Calculated properties

With HISS, we obtain for an O vacancy near the interface of a-HfO2 on ML WSe2 (3-coordinated site (all Hf) in amorphous HfO2, 6.3 Å away from interface 2) (remark: one site in one model; shallow levels aren't counted; the defect moves or rebonds away from this site; a lower structure may be missing) an equilibrium defect charge for any Fermi-level position within the band gap of monolayer WSe2 of 2 e.